Calculated properties

Task: estimate the DFT-r2SCAN result for Al2 Pd1 (Fm$\bar{3}$m, No. 225).
Answer: formation energy -0.64 eV/atom

Q: What does TM give for S7 Sn3 Ta1 Te1 (P3m1, No. 156) (remark: doubtful: it includes the strain energy of another functional's geometry)?
A: The formation energy is -0.44 eV/atom.